Simulation summary

## Pt5CdP (P4/mmm), r2SCAN structure
LAK + Boltzmann transport with a constant mean free path results
remark: the same calculation in r2SCAN missed its lab check
apparent carrier concentration from the magnitude of the mean Hall coefficient at 295 K: 1.55 ×10²² cm⁻³
Hall mobility at 295 K normalized to a 1 nm mean free path: 2.55 cm²/Vs

## α-quartz SiO2 (P3221), C on Si's site next to P on Si's site, charge +1, atom: P with 4 O at 1.47 to 1.58 Å, part of the defect
PBEsol ΔSCF on r2SCAN geometries results
remark: such values missed their lab check, which had only other elements
P 2p core-level binding energy shift relative to substitutional P on the Si site in charge state +1: -1.71 eV

## phosphosilicate glass with one P to eight Si (modelled as Si32P4O74), one CH4 molecule, at one cell's bottleneck, in a ring of 9 Si, 1 P and 10 O atoms, centred 2.23 Å from the nearest atom of the undisturbed glass, closest contact H to O 2.01 Å
rev-vdW-DF2 on r2SCAN+rVV10 geometries results
remark: not checked against measurements; the glass is a bond-switching model
activation energy for permeation, from the gas phase to the top of the easiest path through the glass: 1.37 eV
migration barrier from the lowest-energy site to the highest saddle point on the most favorable path through the glass: 1.37 eV

## c-[C(C(CH)(CH3))CHCHC(CH3)CHCH] adsorbed on Ru(0001)
optB88-vdW//rev-vdW-DF2 results
remark: the same calculation in rev-vdW-DF2 missed its lab check
formation energy with CH4(g) and H2(g) as reference states: 6.62 eV

## amorphous indium gallium zinc oxide with an atomic ratio of In:Ga:Zn = 5:1:3, O atom (bonded to 4 In at 2.18 to 2.33 Å), pristine, quenched model 4
r2SCAN with semicore states results
remark: such values missed their lab check; a learned potential made the glass
¹⁷O quadrupole coupling C_Q (eQV_zz/h): 2.14 MHz

## Fe–F bond in gas-phase FeF
CCSD(T)//ωB97X-D3(BJ) results
remark: not checked against measurements; a ground state's spin is unsure
bond dissociation energy (BDE) at 0 K: 4.71 eV

## gas-phase dissociative ionization e⁻ + GeCl2(OMe) → GeCl2⁺ + OCH3 + 2 e⁻
CCSD(T)//ωB97X-D3(BJ) results
remark: not checked against measurements
minimum energy thermochemically required for the reaction at 0 K: 11.91 eV

## interstitial Ga in amorphous Si2N2O, charge +2 e, most stable site in each amorphous cell, cell-averaged
DFT (r2SCAN) results
remark: this method missed its lab check; a learned potential made the glass; the guest binds to a flaw of the glass in some cells
nearest-neighbor distance of Ga: 1.91 Å

## interstitial N in a stack of orthorhombic Hf0.5Zr0.5O2 between TiN(111) electrodes with 5.6 more O per nm², 1.4 angstrom from the electrode's outer atomic plane at interface no. 2, 6.3×10¹³ per square centimetre
DFT (PBEsol) results
remark: one site in one model; the defect moves or rebonds away from this site; not checked against measurements
E_f at the electrode's E_F (N2 molecule reference): -1.24 eV

## an O vacancy with added 2 F near the interface of amorphous Al2O3 on amorphous InGaZn4O7, 0.2 Å into the amorphous Al2O3 from interface 1
TASK results
remark: one site in one model; a metastable level in HSE06; the glass itself may hold the carrier; the same calculation in HSE06 missed its lab check
(+1/0) charge transition level above the a-InGaZn4O7 VBM: 0.06 eV

## am-InGaZnO4, In atom (bonded to 5 O; to 6 O without the defect; 2.65 Å from the defect) at an O vacancy holding one H (charge -1; as H on metal; the missing O was bonded to 1 In, 1 Ga and 2 Zn; nearest metals Zn at 1.9 Å, Zn at 2.1 Å, In at 2.7 Å, Ga at 2.7 Å and Zn at 3.1 Å)
HSE06 on r2SCAN geometries results
remark: such values missed their lab check, which had only other elements; a learned potential made the glass; metals trap two of the electrons, and in HSE06 such forms are almost never as stable as charge +1
indium-115 quadrupolar coupling C_Q: -207 MHz

## H3PO4-assisted hydrolysis of the Si–O bond in the SiO2 cluster model Si(OSiH3)F2-OSiH3 in aqueous solution, 3 additional explicit water molecules, 1 M etchant, associative mechanism
B3LYP-D4/C-PCM results
remark: this method missed its lab check
Gibbs free energy rise ΔG (25 °C, between the two barrier-defining points of ωB97M-V): 51.7 kJ mol⁻¹

## clean (010)-oriented NiSi surface (Pnma convention, b shorter than a and c), C atom (bonded to N and 2 C) of intact adsorbed aniline, coverage = 0.89/nm2
r2SCAN on r2SCAN+rVV10 geometries results
remark: the thin slab distorts; the surface is metastable, as it has a lower form
ground-state partial charge on C from Bader analysis: 0.49 e
q_Bader(C) with the core hole (hole charge included): -0.72 e
Bader electrons gained by the adsorbate upon core-hole creation (overestimates the charge transfer): 1.01

## gas-phase dissociative electron attachment e⁻ + ZnMe2(py) → ZnMe(py)⁻ (as loosely held pieces) + CH3, py: pyridine
r2SCAN-D4//ωB97X-D3(BJ) results
remark: not checked against measurements
minimum energy thermochemically required for the reaction at 0 K: 2.31 eV

## GaCl2 + NH2⁺ product channel in the gas-phase dissociation of GaCl2(NH2)⁺
ωB97M-V//ωB97X-D3(BJ) results
remark: not checked against measurements
D(0 K): 4.96 eV

## aqueous-phase scission of the germanium–oxygen bond in GeH2(SiH3)-OH (a molecular model for SiGe) by H3PO4, with 3 extra explicit water molecules and 1 M etchant, via an associative route other than the lowest route identified
r2SCAN-D4/SMD//B3LYP-D4 results
remark: this method missed its lab check; rough, as a constrained structure stands in for a saddle
free energy of activation ΔG_act (25 °C, max. rise from reactants or any prior minimum): 53.5 kJ mol⁻¹